WC predicts that tetragonal BaCdAsF(100) (P4/nmm, tetragonal) (t_film = 10.9 Å) (remark: doubtful: it includes the strain energy of another functional's geometry) has a γ_surf of 0.8 J/m2. PBEsol gives a slab cut parallel to the (110) plane of TiTaMoIr (roughly 9 Å in thickness, outermost Ir sites occupied by Ni) a density of states N(E) averaged over approximately E_F ± 0.2 eV of 0.744 states/eV per atom. r2SCAN+SOC predicts that a neutral Ba vacancy (8-fold site) in Ba2Bi (I4/mmm) (30-atom cell, Bi-rich) (remark: doubtful: it includes the strain energy of another functional's geometry) has an energy of formation of -1.2 eV. HSE06 gives tetragonal Yb₂SnGe₂ (P4/mbm, tetragonal) a density of states N(E) averaged over approximately E_F ± 0.4 eV of 0.353 states/eV per atom. MACE-MPA-0+D3(BJ) (machine-learned potential) gives orthorhombic perovskite SmRhO₃(001) (t_film = 8.0 Å) a γ_surf of 1.7 J/m2. PET-OMat-S (machine-learned potential) gives a neutral vacancy on the platinum sublattice (V_Pt) (site 2 of 3) in rhombohedral Yb₃Pt₄ (R3̄, rhombohedral) (supercell size: 28 atoms, chemical potential limit: Yb-rich) an energy of formation of -0.5 eV. PBEsol gives monoclinic K₂PuCl₆ (C2/m, monoclinic) a formation enthalpy of -1.9 eV/atom. MACE-MPA-0 (machine-learned potential) gives a neutral hydrogen interstitial defect (Hᵢ) in trigonal Mg₂Ge (dimagnesium germanide) (P31m, trigonal) (supercell size: 27 atoms, chemical potential limit: Ge-rich) an energy of formation of 0.4 eV. r2SCAN gives a cadmium substitutional on iridium (Cd_Ir) in tetragonal Ba₂IrO₄ (I4/mmm, tetragonal) (1/5 substitution) a density of states N(E) averaged over approximately E_F ± 0.4 eV of 0.468 states/eV per atom. PBEsol gives orthorhombic Au₆Ag₅Cu(001) (Immm, orthorhombic) (t_film = 12.1 Å) (remark: doubtful) a density of states N(E) averaged over approximately E_F ± 0.2 eV of 0.303 states/eV per atom. r2SCAN gives a zirconium substitutional on calcium (Zr_Ca) in orthorhombic Ca₂Zn₃InGa₄ (C222, orthorhombic) (1/6 substitution) a density of states N(E) averaged over approximately E_F ± 0.4 eV of 0.252 states/eV per atom. r2SCAN+SOC predicts that a zinc substitutional on palladium (Zn_Pd) (site 1 of 2) in D022 TaPd₃ (I4/mmm, tetragonal) (1/27 substitution) has a density of states N(E) averaged over approximately E_F ± 0.4 eV of 0.372 states/eV per atom. MEAM (force field) predicts that tetragonal Pt₄Cu₃ (I4/mmm, tetragonal) (remark: without LO-TO splitting) has an ω_max(Γ) of 201 cm⁻¹. HSE06 gives orthorhombic YCuS₂(100) (Pnma, orthorhombic) (t_film = 6.6 Å) an E_vac − E_CBM of 3.0 eV. LDA gives a tantalum substitutional on hafnium (Ta_Hf) in monoclinic hafnium molybdate (C2/c, monoclinic) (1/4 substitution) (remark: doubtful: it includes the strain energy of another functional's geometry) an energy of substitution of 2.4 eV. optB88-vdW gives tetragonal FeCu₈(110) (I4/mmm, tetragonal) (t_film = 10.7 Å) (remark: not the ground state) a density of states N(E) averaged over approximately E_F ± 0.2 eV of 0.647 states/eV per atom, an electron spin polarization in an energy window around E_F of -51.56 % and a highest spin moment of any atom of 2.667 μB. PBEsol predicts that a calcium substitutional on strontium (Ca_Sr) in tetragonal Sr₂Pt₃AgAl₄ (P4̄m2, tetragonal) (1/8 substitution) has a density of states N(E) averaged over approximately E_F ± 0.4 eV of 0.540 states/eV per atom. HSE06 gives a neutral P vacancy (site 2 of 2) in Zr4P3S (R-3m) (32-atom cell, from the pure elements) (remark: doubtful: it includes the strain energy of another functional's geometry) an energy of formation of 3.4 eV. CAM-B3LYP predicts that an iron substitutional on silicon (Fe_Si) in tetragonal silicon(IV) sulfide (I4̄2d, tetragonal) (dopant: Fe, 25%) has a calculated energy gap between occupied and unoccupied states of 2.981 eV, a net spin magnetic moment per cell of 4 μB and a highest spin moment of any atom of 3.433 μB. LAK gives rutile vanadium(IV) oxide (P4₂/mnm, tetragonal) a density of states N(E) averaged over approximately E_F ± 0.4 eV of 0.430 states/eV per atom, an electron spin polarization in an energy window around E_F of 99.85 % and a highest spin moment of any atom of 1.126 μB. MACE-MPA-0 (machine-learned potential) predicts that monoclinic TaAu₅(100) (C2/m, monoclinic) (t_film = 17.9 Å) has a γ_surf of 0.8 J/m2. r2SCAN predicts that a neutral vacancy on the palladium sublattice (v_Pd) in tetragonal V₃Mo₂Pd (P4/mmm, tetragonal) (supercell size: 24 atoms, reference: pure elements) has an energy of formation of 2.3 eV. HSE06 gives Ti2Rh6B (Fm-3m) a calculated energy gap of 0.0 eV. r2SCAN gives the (111) surface of L12 Mn3Sb (Pm-3m) (4.3 Å film) a γ_surf of 1.1 J/m2.